The (110) facet of cubic HfSiO₄ (F4̄3m, cubic) (11.7 Å slab) was studied in DFT (PBE), where its conduction band minimum below the vacuum level equals 4.71 eV. Within DFT (PBEsol), the (001) surface of MgHf2O5 (Cmcm) (5.2 Å film) is found to have a conduction band minimum below the vacuum level of 2.20 eV. The (010) facet of monoclinic AlIn₃As₄ (Cm, monoclinic) (10.5 Å slab) was studied in DFT (PBEsol), where its conduction band minimum below the vacuum level equals 4.23 eV. The (110) facet of zinc-blende SiGe (F4̄3m, cubic) (H-passivated thin film, t = 11.7 Å) was studied in r2SCAN meta-GGA, where its conduction band minimum below the vacuum level equals 3.37 eV. The (112̄0) facet of trigonal MoSnSrO₆ (P312, trigonal) (5.3 Å slab) was studied in DFT (PBEsol), where its conduction band minimum below the vacuum level equals 5.53 eV. The (112̄0) facet of rhombohedral ZnScInO₄ (R3m, rhombohedral) (5.1 Å slab) was studied in DFT (PBE), where its conduction band minimum below the vacuum level equals 3.43 eV. The (11-20) surface of Sc3AlN4 (R-3m) (6.2 Å film) was studied in DFT (PBE), where its conduction band minimum below the vacuum level equals 2.55 eV. Within DFT (PBE), an atomically thin sheet of Mo₂WS₆ is found to have a conduction band minimum below the vacuum level of 4.07 eV. Within r2SCAN+D4, the (112̄0) facet of 2H-GaSb (10.8 Å slab) is found to have a conduction band minimum below the vacuum level of 3.79 eV. In experiments on GaSb (zinc blende, F-43m), the electron affinity is 4.06 eV. Within DFT (PBEsol), the (112̄0) facet of trigonal GaInPAs (P3m1, trigonal) (8.1 Å slab) is found to have a conduction band minimum below the vacuum level of 3.82 eV. Within HSEsol, the (110) surface of zinc-blende CdSe (F-43m) (4.4 Å film) is found to have a conduction band minimum below the vacuum level of 3.66 eV. As measured, CdSe (hexagonal, P63mc) has an electron affinity of 4.95 eV. Within r2SCAN+D4, a thin film exposing the (001) face of KI (t ≈ 10 Å, outermost K atoms replaced with Rb) is found to have a conduction band minimum below the vacuum level of 0.97 eV. Within DFT (PBE), the (112̄0) facet of rhombohedral Cu₃Ag₂Cl₄Br (R3m, rhombohedral) (5.9 Å slab) is found to have a conduction band minimum below the vacuum level of 4.17 eV. The (110) facet of orthorhombic ZnMgTe₂ (Pmc2₁, orthorhombic) (7.8 Å slab) was studied in HSE06@PBE, where its conduction band minimum below the vacuum level equals 3.19 eV. The (100) facet of tetragonal SnO₂ (P4₂/nmc, tetragonal) (7.2 Å slab) was studied in r2SCAN meta-GGA, where its conduction band minimum below the vacuum level equals 6.27 eV. In experiments on SnO2 (P42/mnm), the electron affinity is 4.8 eV. Within DFT (PBE), the (110) facet of chalcopyrite GaCuS₂ (I4̄2d, tetragonal) (5.7 Å slab) is found to have a conduction band minimum below the vacuum level of 4.47 eV. Within RPBE, the (100) facet of tetragonal InSc₂YN₄ (I4/mmm, tetragonal) (4.6 Å slab) is found to have a conduction band minimum below the vacuum level of 1.72 eV. The (110) facet of tetragonal KCsF₂ (P4/mmm, tetragonal) (11.7 Å slab) was studied in HSE06@PBE, where its conduction band minimum below the vacuum level equals 0.66 eV. The (101̄0) facet of greenockite (CdS) (14.5 Å slab) was studied in DFT (PBE), where its conduction band minimum below the vacuum level equals 4.60 eV. When CdS (P63mc) is measured, the electron affinity is 4.5 eV (approximate value). Within HSE06@PBE, the (101̄0) facet of wurtzite ZnSe (3.4 Å slab) is found to have a conduction band minimum below the vacuum level of 3.10 eV. In experiments on ZnSe (F-43m), the electron affinity is 3.9 eV. Within DFT (PBEsol), the (001) surface of InGaAlN3 (P21) (4.9 Å film) is found to have a conduction band minimum below the vacuum level of 4.58 eV. Within rev-vdW-DF2, the (110) surface of Cs2YAgF6 (Fm-3m) (10.0 Å film) is found to have a conduction band minimum below the vacuum level of 3.55 eV. The (110) facet of 3C-SiC (F4̄3m, cubic) (H-passivated thin film, t = 13.9 Å) was studied in HSE06@PBE, where its conduction band minimum below the vacuum level equals 3.05 eV. An atomically thin sheet of SnS₂ was studied in PBE+D3(BJ), where its conduction band minimum below the vacuum level equals 5.44 eV.